Calculated properties

r²SCAN predicts that AsCo2PTi (No. 156) ((3,3) superlattice) (remark: doubtful: the average over energy may be far from the value at the Fermi level itself, and can even change the other way) has a density of states within about 0.4 eV of the Fermi energy of 0.740 states/eV per atom.